Calculated properties

r²SCAN run on Y4PtAsSe2 (space group P2/m) finished: orbital-resolved DOS at E_F for Y 4d (eV⁻¹ per Y atom) = 0.92, orbital-resolved DOS at E_F for Pt 5d (eV⁻¹ per Pt atom) = 0.15, orbital-resolved DOS at E_F for As 4s (eV⁻¹ per As atom) = 0.006, orbital-resolved DOS at E_F for As 4p (eV⁻¹ per As atom) = 0.10, orbital-resolved DOS at E_F for Se 4p (eV⁻¹ per Se atom) = 0.068
r²SCAN run on Al4CuPdY2 (space group No. 38) finished: principal EFG component V_zz at the Pd site = 5.27 ×10²¹ V/m², EFG asymmetry parameter η at the Pd site = 0.06, magnitude of e²qQ/h at the Pd site = 84.1 MHz, highest pure quadrupole resonance frequency of palladium = 25.2 MHz, principal EFG component V_zz at the Cu site = 2.61 ×10²¹ V/m², EFG asymmetry parameter η at the Cu site = 0.35
r²SCAN run on PtSc6Se2 (space group No. 189) finished: magnetization M = 0.11 Bohr magnetons per atom
r2SCAN+rVV10 run on Np2KRb3Se6 (space group No. 12) finished: density of states effective mass for electrons = 17 mₑ, CB effective density of states at room temperature = 1.8e+21 cm⁻³, separation between the lowest conduction band and the next one of the same spin = 0.07 eV, effective hole mass = 5.5 mₑ, m_dh* = 5.3 mₑ, effective density of states at the valence band edge at room temperature = 3.1e+20 cm⁻³
r2SCAN + SOC run on C13H23ClO (space group No. 4) finished: VB spin splitting = 0.00 meV, spin splitting of the conduction band = 0.00 meV
r²SCAN run on Cu2RhSeS2 (space group C2/m) finished: abs. cross section per particle volume (small sphere in water, 400–700 nm) = 20 μm²/μm³, abs. cross section per particle volume (small sphere in water, 700–1350 nm) = 5.3 μm²/μm³
r²SCAN run on SnIrLa2 (space group No. 63) finished: spectral position of the reflectivity minimum = 550 nm, reflectivity at the bottom of the spectral dip = 41 %
r²SCAN run on AlNi5Mn2 (space group No. 69) finished: electron occupation of the 3d subshell per manganese atom = 5.6, centroid of the occupied Mn 3d PDOS (E_F = 0) = -3.02 eV, electron occupation of the 3d subshell per nickel atom = 8.9, centroid of the occupied Ni 3d PDOS (E_F = 0) = -1.93 eV, electron occupation of the 3p subshell per aluminum atom = 2.6, centroid of the occupied Al 3p PDOS (E_F = 0) = -4.07 eV
r²SCAN run on Ga2CuIr4Sc (space group No. 123) finished: electron occupation of the 3d subshell per scandium atom = 1.9, centroid of the occupied Sc 3d PDOS (E_F = 0) = -3.09 eV, electron occupation of the 5d subshell per iridium atom = 8.1, centroid of the occupied Ir 5d PDOS (E_F = 0) = -2.85 eV, electron occupation of the 3d subshell per copper atom = 9.7, centroid of the occupied Cu 3d PDOS (E_F = 0) = -2.70 eV
r²SCAN run on TiCoNiGa (space group F-43m) finished: reflectivity for light of wavelength 450 nm = 45 %, reflectivity for light of wavelength 550 nm = 53 %, reflectivity for light of wavelength 633 nm = 57 %, reflectivity for light of wavelength 650 nm = 56 %
r²SCAN run on BiPd6Mn (space group No. 123) finished: bulk elastic modulus = 152 GPa
r2SCAN + SOC run on K2GeO2 (space group No. 2) finished: VB spin splitting = 0.00 meV, VB spin-splitting coefficient α = 0.00 eV Å, spin splitting of the conduction band = 0.00 meV, conduction-band spin-splitting coefficient α = 0.00 eV Å
r2SCAN+rVV10 shifted to the HSE06 gap run on C18H16N6 (space group P21/c) finished: refractive index n (λ → ∞) = 1.80, high-frequency relative permittivity = 3.22, refractive index at 589 nm = 1.85, double refraction at long wavelengths = 0.115, birefringence at a wavelength of 589 nm = 0.109, ν_d = 19
r²SCAN run on Ga3Co2Mg (space group No. 63) finished: ω_p = 3.41 eV, RMS Fermi velocity = 3.61 ×10⁵ m/s, ρ·λ = 17.3 ×10⁻¹⁶ Ω m², minimum plasma frequency = 3.32 eV, largest intraband plasma frequency = 3.53 eV, resistivity–mean free path product along the best axis = 16.4 ×10⁻¹⁶ Ω m²
r2SCAN+U run on NiCr3(OH)6Cl2 (space group R-3m) finished: density of states effective mass for electrons = 5.9 mₑ, CB effective density of states at room temperature = 3.6e+20 cm⁻³, separation between the lowest conduction band and the next one of the same spin = 0.03 eV, energy of the opposite-spin conduction band minimum above the CBM = 0.32 eV, effective hole mass = 16 mₑ, m_dh* = 20 mₑ
r2SCAN shifted to the HSE06 gap run on Nb2TiBi2PbSrO12 (space group No. 107) finished: refractive index n (λ → ∞) = 2.38, high-frequency relative permittivity = 5.66, refractive index at 589 nm = 2.47, double refraction at long wavelengths = 0.048, birefringence at a wavelength of 589 nm = 0.055, E_onset (direct absorption, α = 1/μm) = 3.83 eV